Simulation summary

Crystal; Space group; Method; Mean interband ε″ (800–2500 nm)
In2La3Pd2RhSn; Amm2, no. 38; r²SCAN; 32
NbRuAs; P-62m; r²SCAN; 44
Co3FeTi2; P-3m1, no. 164; r²SCAN; 23
Ir4Si2Sr; P4_2/mnm, no. 136; r²SCAN; 25